DFT results

At the r2SCAN meta-GGA level, FeCo3Si4 in R3 shows an atomic volume of 10.7 Å³ per atom.